First-principles data

## P63/mmc MoSe2(0001) on Pnma LaGaO3(110)
r2SCAN+rVV10 with HSE06 band edges results
valence-band edge of MoSe2 above that of LaGaO3: 1.87 eV
conduction-band edge of MoSe2 above that of LaGaO3: -2.24 eV

## IrGe/Ge(111) Schottky contact
r2SCAN results
γ_int: 0.49 J/m2

## tetragonal CdGeAs2(110)/tetragonal MgSiAs2(110) heterojunction
HSE06 results
remark: this method missed its lab check
valence-band edge of CdGeAs2 above that of MgSiAs2: 0.55 eV
conduction-band edge of CdGeAs2 above that of MgSiAs2: -0.74 eV

## WTeS on In2Se3-oct
r2SCAN+rVV10 with HSE06 band edges results
remark: this method failed a lab check: barrier for holes
valence-band edge of In2Se3-oct above that of WTeS: -0.650 eV

## cubic CdS(110)/cubic AlAs(110) heterojunction
r2SCAN+rVV10 with dielectric-dependent hybrid r2SCAN band edges results
remark: this method missed its lab check
conduction-band edge of CdS above that of AlAs: -0.85 eV

## MoSTe on ZrS2
r2SCAN+rVV10 results
remark: unreliable, as it has next to no gap
binding energy per unit area: 16.48 meV/Å^2
interlayer distance: 3.597 Å
interlayer dipole step: -0.576 eV

## Ru3Bi on amorphous HfO2
r2SCAN with HSE06 band edges results
remark: a learned potential made the glass; doubtful
p-type Schottky barrier: 3.577 eV

## cubic CdTe(110)/trigonal BaSb2O6(10-11) heterojunction
r2SCAN+rVV10 with HSE06 band edges results
valence-band edge of CdTe above that of BaSb2O6: 3.21 eV
conduction-band edge of CdTe above that of BaSb2O6: -0.36 eV

## tetragonal AlGaAs2(100) [zincblende (110)]/palmierite-type Ba3V2O8(01-12) interface
r2SCAN+rVV10 results
separation work: 1.32 J/m2
closest atomic contact across the interface: 1.85 Å
dipole potential step across the interface: 2.54 eV

## P63/mmc Ti2AlN(0001) on Pn-3m Cu2O(111)
r2SCAN+rVV10 results
remark: this method failed a lab check: work of separation
separation work: 5.47 J/m2

## cubic HfN(100)/TiSi2(111) (Fddd) interface
r2SCAN+rVV10 results
separation work: 2.00 J/m2
closest atomic contact across the interface: 2.03 Å
work function of HfN minus that of TiSi2: -2.41 eV

## junction between KNb0.25Ta0.75O3 and PbTiO3, pseudomorphic on SrTiO3(001)
a dielectric-dependent hybrid + SOC results
remark: this method failed a lab check: barrier for electrons
conduction-band edge of PbTiO3 above that of KNb0.25Ta0.75O3: 0.116 eV

## P4132 Nb3Al2C(100) on C2/c Nb2O5(111)
r2SCAN+rVV10 results
closest atomic contact across the interface: 1.82 Å
dipole potential step across the interface: -0.34 eV

## Pbca HfO2(010) on Im-3m Ta(100)
r2SCAN+rVV10 results
remark: this method missed its lab check
film ε_∞,zz (z along the surface normal): 4.88

## ScSn2/Cd2SeTe(001) Schottky contact
r2SCAN with HSE06 band edges results
remark: this method failed its lab check
n-type Schottky barrier: -0.15 eV
p-type Schottky barrier: 1.25 eV

## C2/m Nb2Se(001) on P63/mmc SrAgP(10-12)
r2SCAN+rVV10 results
closest atomic contact across the interface: 2.68 Å
dipole potential step across the interface: 0.28 eV